SrCaLa2Ag2Te6 (Pm) by WC (remark: doubtful: it includes the strain energy of another functional's geometry) => ΔEf -1.25 eV atom⁻¹